Simulation summary

| crystal | space group | method | remark | result |
|---|---|---|---|---|
| Y6Pd13Al4 | Im-3m | DFT (r2SCAN) | - | reflection dip wavelength λ_dip 500 nm; reflectance at the dip minimum 43 % |
| orthorhombic MgRh2Ir | Imm2 | DFT (r2SCAN) | metallic, and in good metals electrons carry most of the heat | Pugh ratio (K/G) 2.13; longitudinal speed of sound 5.43 km s⁻¹; shear-wave speed c_s 2.92 km s⁻¹; average speed of sound 3.26 km s⁻¹; Debye temperature 401 K; minimum lattice thermal conductivity κ_min 1.1 W/(m K) |
| rhombohedral Ti6CSb | R-3 | DFT (r2SCAN) | - | ΔE_f -0.46 eV atom⁻¹ |
| orthorhombic Sr3Pd3Zn8 | Immm | DFT (r2SCAN) | - | mean Bader atomic volume of strontium 18.8 Å3; mean Bader atomic volume of palladium 22.2 Å3; mean Bader atomic volume of zinc 19.4 Å3 |